{"compound": "amorphous oxide of In and Ga in the atomic ratio 2:1", "system": "O atom (neighbours In at 2.14 Å (which has 5 O), In at 2.20 Å (5 O), In at 2.25 Å (4 O), In at 2.40 Å (6 O); 2.35 Å from the defect) at an O vacancy holding one H (charge -1; as H on metal; the missing O was bonded to 2 In and 1 Ga; nearest metals Ga at 1.5 Å, In at 2.0 Å, In at 2.6 Å, In at 3.2 Å and Ga at 3.2 Å)", "method": "HSE06 on r2SCAN geometries", "remark": "such values missed their lab check; a learned potential made the glass; it may ionize in a larger cell; metals trap two of the electrons, and in HSE06 such forms are almost never as stable as charge +1", "quadrupole coupling C_Q of ¹⁷O [MHz]": -2.51, "field-gradient asymmetry η": 0.81}
{"compound": "amorphous oxide of In and Ga in the atomic ratio 1:5", "system": "O atom (bonded to 2 In and 1 Ga; 2.77 Å from the defect) at an O vacancy holding one H (charge +1; as H on metal; the missing O was bonded to 3 Ga; nearest metals Ga at 2.0 Å, Ga at 2.1 Å, Ga at 2.2 Å, In at 3.5 Å and In at 3.7 Å)", "method": "LAK on r2SCAN geometries", "remark": "such values missed their lab check; a learned potential made the glass", "quadrupole coupling C_Q of ¹⁷O [MHz]": 4.98}
{"compound": "amorphous phase of In-Ga-Zn-O with 3:2:1 cation stoichiometry", "system": "O atom (bonded to 2 In and 2 Ga; 3.99 Å from the defect) at an O vacancy holding one H (charge -1; as H on metal; the missing O was bonded to 2 In and 2 Ga; nearest metals Ga at 1.7 Å, Ga at 1.9 Å, In at 2.9 Å, In at 3.4 Å and In at 3.4 Å)", "method": "HSE06 on r2SCAN geometries", "remark": "such values missed their lab check; a learned potential made the glass; it may ionize in a larger cell; metals trap two of the electrons, and in HSE06 such forms are almost never as stable as charge +1; includes a lasting rearrangement of the glass", "quadrupole coupling C_Q of ¹⁷O [MHz]": -3.55}
{"compound": "amorphous oxide of In and Zn in the atomic ratio 1:2", "system": "O atom (bonded to 4 Zn at 1.88 to 2.12 Å), non-defective cell, melt-quench realization 3", "method": "r2SCAN", "remark": "such values missed their lab check; a learned potential made the glass", "quadrupole coupling C_Q of ¹⁷O [MHz]": 2.19, "field-gradient asymmetry η": 0.53}
{"compound": "amorphous Ga2O3", "system": "O atom (bonded to 3 Ga; 3.41 Å from the defect) at interstitial H (charge -1; as a hydroxyl; nearest metals Ga at 2.5 Å, Ga at 2.5 Å, Ga at 2.7 Å, Ga at 2.9 Å and Ga at 3.1 Å)", "method": "HSE06 on r2SCAN geometries", "remark": "such values missed their lab check; a learned potential made the glass; metals trap two of the electrons", "quadrupole coupling C_Q of ¹⁷O [MHz]": 5.45}
{"compound": "amorphous oxide of Ga and Zn in the atomic ratio 2:1", "system": "O atom (bonded to 2 Ga and 1 Zn; 2.80 Å from the defect) at an O vacancy holding one H (charge -1; as H on metal; the missing O was bonded to 3 Ga; nearest metals Ga at 1.5 Å, Ga at 2.0 Å, Zn at 2.7 Å, Ga at 2.8 Å and Zn at 3.4 Å)", "method": "r2SCAN", "remark": "such values missed their lab check; a learned potential made the glass; metals trap two of the electrons", "quadrupole coupling C_Q of ¹⁷O [MHz]": 5.37, "field-gradient asymmetry η": 0.56}
{"compound": "amorphous oxide of Ga and Zn in the atomic ratio 5:1", "system": "O atom (bonded to 3 Ga and 1 Zn; 3.88 Å from the defect) at an O vacancy (charge +2; the missing O was bonded to 2 Ga and 2 Zn; nearest metals Ga at 2.2 Å, Ga at 2.4 Å, Zn at 2.5 Å, Zn at 2.8 Å and Ga at 3.4 Å)", "method": "LAK on r2SCAN geometries", "remark": "such values missed their lab check; a learned potential made the glass", "quadrupole coupling C_Q of ¹⁷O [MHz]": 4.01}
{"compound": "amorphous oxide of Ga and Zn in the atomic ratio 1:1", "system": "O atom (bonded to 2 Ga and 1 Zn at 1.83 to 1.99 Å), non-defective cell, melt-quench realization 6", "method": "HSE06 on r2SCAN geometries", "remark": "such values missed their lab check; a learned potential made the glass", "quadrupole coupling C_Q of ¹⁷O [MHz]": 6.06}
{"compound": "amorphous oxide of In and Ga in the atomic ratio 1:2", "system": "O atom (bonded to 2 In and 2 Ga at 1.94 to 2.36 Å), non-defective cell, melt-quench realization 7", "method": "HSE06 on r2SCAN geometries", "remark": "such values missed their lab check; a learned potential made the glass; the sign means little, as η is near 1", "quadrupole coupling C_Q of ¹⁷O [MHz]": -2.34}
{"compound": "amorphous phase of In-Ga-Zn-O with 1:4:1 cation stoichiometry", "system": "O atom (bonded to 2 Ga and 1 Zn; 3.98 Å from the defect) at interstitial H (charge -1; as a hydroxyl; nearest metals Zn at 2.3 Å, Ga at 2.3 Å, In at 2.5 Å, Ga at 2.8 Å and Ga at 3.0 Å)", "method": "HSE06 on r2SCAN geometries", "remark": "such values missed their lab check; a learned potential made the glass; metals trap two of the electrons, and in HSE06 such forms are almost never as stable as charge +1", "quadrupole coupling C_Q of ¹⁷O [MHz]": 4.46}
{"compound": "a-InGaZnO4 at a low density of 5.24 g/cm³", "system": "O atom (bonded to 3 Ga; 3.45 Å from the defect) at an O vacancy holding one H (charge -1; as H on metal; the missing O was bonded to 2 In and 1 Zn; nearest metals In at 1.5 Å, In at 1.8 Å, Zn at 2.1 Å, Ga at 3.3 Å and Zn at 3.5 Å)", "method": "LAK on r2SCAN geometries", "remark": "such values missed their lab check; a learned potential made the glass; it may ionize in a larger cell; metals trap two of the electrons, and in HSE06 such forms are almost never as stable as charge +1; the sign means little, as η is near 1", "quadrupole coupling C_Q of ¹⁷O [MHz]": -3.45}
{"compound": "amorphous oxide of In and Zn in the atomic ratio 2:1", "system": "O atom (bonded to 3 In and 1 Zn; 3.71 Å from the defect) at an O vacancy (charge 0; the missing O was bonded to 3 In and 1 Zn; nearest metals In at 1.7 Å, In at 2.2 Å, Zn at 2.3 Å, In at 2.7 Å and Zn at 3.4 Å)", "method": "HSE06 on r2SCAN geometries", "remark": "such values missed their lab check; a learned potential made the glass; it may ionize in a larger cell", "quadrupole coupling C_Q of ¹⁷O [MHz]": -2.21}